First-principles data

crystal & symmetry & case & theory & remark & result \\
\hline
ZrWGe & P4/nmm, no. 129 & - & vdW-DF2 & - & density of states within about 0.2 eV of the Fermi energy 0.668 states/eV per atom \\
Cu$_{4}$In$_{3}$Sn$_{3}$ & P3m1, no. 156 & - & DFT-r2SCAN & - & density of states within about 0.2 eV of the Fermi energy 0.282 states/eV per atom \\
Co$_{3}$NiAl$_{2}$ & Cm, no. 8 & +1.6% biaxial strain in the (100) plane & DFT-r2SCAN & - & density of states within about 0.2 eV of the Fermi energy 0.634 states/eV per atom; spin polarisation of the electronic states near the Fermi level -45.45 %; highest spin moment of any atom 1.662 Bohr magnetons; E(ε) − E(0) 1.121 meV/atom; average in-plane stress (tensile positive) 0.879 GPa \\
ScZr2Au3Al3 & Amm2 & - & DFT (LDA) & - & density of states within about 0.2 eV of the Fermi energy 0.409 states/eV per atom \\
Sc$_{2}$IrRuCo$_{4}$C$_{2}$ & I4/mmm, no. 139 & - & DFT-r2SCAN & - & density of states within about 0.2 eV of the Fermi energy 0.448 states/eV per atom; spin polarisation of the electronic states near the Fermi level 3.90 %; highest spin moment of any atom 1.289 Bohr magnetons \\
Ga5N3PAs & R3m & - & DFT (LDA) & doubtful & density of states within about 0.2 eV of the Fermi energy 0.049 states/eV per atom \\
YNiIn & C2/m, no. 12 & - & DFT-r2SCAN & - & density of states within about 0.2 eV of the Fermi energy 0.597 states/eV per atom; E − E(P$\bar{6}$2m) 25.32 meV/atom \\
Zr$_{2}$AgGa$_{3}$ & R$\bar{3}$m, no. 166 & - & WC & - & density of states within about 0.2 eV of the Fermi energy 0.566 states/eV per atom \\